We ran DFT-r2SCAN on ordered In<sub>0.5</sub>Al<sub>0.5</sub>BP<sub>2</sub> in P3m1 (-1.5% isotropic strain within the (0001) plane) and found that its a-axis lattice constant is 3.525 angstrom, its lattice parameter c is 12.32 angstrom, its theoretical density is 3.599 g/cm^3, its average nearest-neighbor distance ⟨d<sub>NN</sub>⟩ is 2.119 angstrom, its shortest B–neighbor distance in the first coordination shell is 1.956 angstrom and its maximum distance from B to its first-shell neighbors is 2.130 angstrom. We ran SOGGA on PdSiS in Pca2<sub>1</sub> and found that its volume per atom is 16 Å^3/atom. We ran DFT-HSE06 on CdNi5 in Cmmm (remark: doubtful: it includes the strain energy of another functional's geometry) and found that its ΔH<sub>f</sub> is 0.1 eV atom⁻¹. We ran DFT (LDA) on C<sub>9</sub>H<sub>9</sub>ClO<sub>3</sub> in P2<sub>1</sub> and found that its hole effective mass (harmonic mean over directions) is 2.677 m_e. When NbAl3CN3 in P3m1 is calculated with PET-OMat-S (machine-learned potential), the elastic stiffness c11 is 470.7 GPa, the elastic stiffness c12 is 154.3 GPa, the elastic stiffness c13 is 51.05 GPa, the elastic stiffness c33 is 723.1 GPa and the elastic stiffness c44 is -2411 GPa. When WReS<sub>2</sub>Te<sub>2</sub> in Cm (under 4 GPa) is calculated with HSE06+D3(BJ), the volume per atom is 19 Å^3/atom. When Ti<sub>5</sub>Zr in Amm2 is calculated with vdW-DF-C09 (remark: doubtful: it includes the strain energy of another functional's geometry), the ΔH<sub>f</sub> is 0.0 eV atom⁻¹. When InGa4AsPSb3 in P1 is calculated with DFT-HSE06, the theoretical VBM–CBM gap is 0.7 eV.